Calculated properties

## BN (boron nitride) [F-43m, no. 216], B primary knock-on atom (PKA), bonded to 4 N, 184-atom cell at 0 K, kicked about 3° off [-1-1-1], 68° from pointing at a bonded neighbour, on a line that passes 0.2 Å from the N atom 4.7 Å ahead, one trajectory after a recoil of 61.6 eV
r2SCAN molecular dynamics results
distance of the struck atom from its site (at 2.04 fs): 0.67 Å
distance of the struck atom from its site (at 3.07 fs): 0.99 Å
distance of the struck atom from its site (at 4.5 fs): 1.43 Å
distance of the struck atom from its site (at 6.78 fs): 2.07 Å
distance of the struck atom from its site (at 10.09 fs): 2.95 Å
distance of the struck atom from its site (at 15 fs): 3.94 Å

## Si2N2O (disilicon dinitride oxide), Si primary knock-on atom (PKA), sinoite structure, axes c < b < a, bonded to 3 N and 1 O, 200-atom cell at 0 K, kicked along [0.4 -1 0.14], 32° from pointing at a bonded neighbour, on a line that passes 0.5 Å from the Si atom 3.0 Å ahead, one trajectory after a recoil of 56.3 eV
r2SCAN molecular dynamics results
distance of the struck atom from its site (at 3.44 fs): 0.65 Å
distance of the struck atom from its site (at 5.24 fs): 0.95 Å
distance of the struck atom from its site (at 7.24 fs): 1.23 Å
distance of the struck atom from its site (at 11.14 fs): 1.70 Å
distance of the struck atom from its site (at 17.09 fs): 2.11 Å
distance of the struck atom from its site (at 24.18 fs): 2.19 Å

## AlAs (aluminum arsenide) [F-43m, no. 216], As primary knock-on atom (PKA), bonded to 4 Al, 144-atom cell at 0 K, kicked along [0.17 -1 0.01], 48° from pointing at a bonded neighbour, on a line that passes 1.6 Å from the Al atom 4.4 Å ahead, one trajectory after a recoil of 17.2 eV
r2SCAN molecular dynamics results
distance of the struck atom from its site (at 6.41 fs): 0.42 Å
distance of the struck atom from its site (at 8.15 fs): 0.53 Å
distance of the struck atom from its site (at 11.72 fs): 0.76 Å
distance of the struck atom from its site (at 19.39 fs): 1.20 Å
distance of the struck atom from its site (at 27.86 fs): 1.64 Å
distance of the struck atom from its site (at 39.62 fs): 2.20 Å

## GaP [F-43m], recoiling Ga atom, bonded to 4 P, 144-atom cell at 0 K, kicked along [-1 -0.72 0.65], 11° from pointing at a bonded neighbour, on a line that passes 0.5 Å from the P atom 2.3 Å ahead, one trajectory after a recoil of 17.2 eV
r2SCAN molecular dynamics results
distance of the struck atom from its site (at 59.14 fs): 1.88 Å
distance of the struck atom from its site (at 85.96 fs): 2.31 Å
distance of the struck atom from its site (at 131.19 fs): 2.73 Å
distance of the struck atom from its site (at 197.68 fs): 2.50 Å
distance of the struck atom from its site (at 290.87 fs): 1.45 Å
distance of the struck atom from its site (at 436.85 fs): 0.61 Å

## GaSb (gallium antimonide) [F-43m, no. 216], Ga primary knock-on atom (PKA), bonded to 4 Sb, 144-atom cell at 0 K, kicked along [-1 1 0.2], 43° from pointing at a bonded neighbour, on a line that passes 0.6 Å from the Ga atom 4.3 Å ahead, one trajectory after a recoil of 7.57 eV
r2SCAN molecular dynamics results
distance of the struck atom from its site (at 5.19 fs): 0.24 Å
distance of the struck atom from its site (at 7.68 fs): 0.35 Å
distance of the struck atom from its site (at 12.8 fs): 0.57 Å
distance of the struck atom from its site (at 18.22 fs): 0.79 Å
distance of the struck atom from its site (at 27.2 fs): 1.12 Å
distance of the struck atom from its site (at 40.33 fs): 1.53 Å

## SiO2, recoiling Si atom, α-quartz structure, bonded to 4 O, 180-atom cell at 0 K, kicked along [-0.06 -0.94 1 0.29], 48° from pointing at a bonded neighbour, on a line that passes 1.2 Å from the O atom 1.1 Å ahead, one trajectory after a recoil of 35.7 eV
r2SCAN molecular dynamics results
distance of the struck atom from its site (at 412.98 fs): 2.88 Å

## AlF3, recoiling F atom, α-AlF3 structure, bonded to 2 Al, 176-atom cell at 0 K, kicked about 3° off the line of one of its bonds, towards that neighbour, 3° from pointing at a bonded neighbour, 124° from the c axis, on a line that passes 0.1 Å from the Al atom 1.8 Å ahead, one trajectory after a recoil of 56.3 eV
r2SCAN molecular dynamics results
remark: the pseudopotentials are a few % off in the closest collision
distance of the struck atom from its site (at 30.42 fs): 0.61 Å
distance of the struck atom from its site (at 45.33 fs): 0.86 Å
distance of the struck atom from its site (at 68.13 fs): 0.90 Å
distance of the struck atom from its site (at 102.16 fs): 0.17 Å
distance of the struck atom from its site (at 151.21 fs): 0.41 Å
distance of the struck atom from its site (at 227.48 fs): 0.25 Å